Computed values

adsorbed CH3CH(CH3)NCCH2 on Si-terminated CoSi2(111) by detailed balance with unit sticking on optB88-vdW//rev-vdW-DF2 (remark: the same calculation in rev-vdW-DF2 missed its lab check on binding energies) -> log10(k_d/s⁻¹) for desorption at 200 °C -5.4, log10(k_d/s⁻¹) for desorption at 300 °C -1.1, log10(k_d/s⁻¹) for desorption at 400 °C 1.9
a-InGaZnO4 (low density, 5.24 g/cc), Zn atom (neighbours O at 1.97, 1.97 and 2.02 Å; H at 1.64 Å; nearest metal Zn at 3.10 Å; 1.64 Å from the defect) at interstitial H (charge -1; as H on metal; nearest metals Zn at 1.6 Å, In at 2.0 Å, Ga at 2.9 Å, Ga at 3.1 Å and In at 3.3 Å) by r²SCAN ΔSCF (remark: not checked against measurements; a learned potential made the glass; usually not the lowest form at this charge; without the cell's charged background, about 0.2 eV higher per unit of positive charge) -> ΔE_B(Zn 2p) with respect to the pristine-film Zn average -0.22 eV
α-Al2O3 (space group R-3c), interstitial Ni, with the pure elements as reservoirs by DFT-HSE06 (remark: a lower state may be missing; a hybrid suits this metal reservoir poorly; not checked against measurements) -> defect formation energy at the valence band maximum (q = -2) 21.96 eV
aqueous conversion of C6H8O7 (singlet, protonated at alcohol O and carboxyl O ×3) to C6H8O7 (singlet, closed by a hydrogen bond from an acidic OH to another of its oxygens, protonated at alcohol O and carboxyl O ×3), ligand, in any protonation state: citrate by PBE0-D3(BJ)/SMD//B3LYP-D4 with no outer waters (remark: not checked against measurements) -> ΔG⦵ at 25 °C 1.1 kJ/mol